DFT results

With MS-B86bl, we obtain for Ru2Te3 [R-3] a density of states within about 0.2 eV of the Fermi level of 0.675 states/eV per atom.